Calculated properties

rev-vdW-DF2 predicts that TiW2 (100) (I4/mmm, #139) (11.0 Å thick) has a work function of 4.03 eV. PET-OMat-S (machine-learned potential) predicts that Zr3TiNb2Sb2 (I4mm) has an isotropic shear modulus μ (Hill approximation) of 46.00 GPa, a VRH-averaged elastic modulus E of 122.0 GPa, a largest normal-mode wavenumber at the simulation cell's Brillouin-zone center of 215.1 cm⁻¹, a mixing enthalpy with respect to P4/mmm Ti2NbSb and P4/mmm Zr2NbSb of 20.80 meV/atom, a VRH Poisson's ratio of 0.326 and a polycrystalline longitudinal elastic wave velocity vl of 4.846 km/s.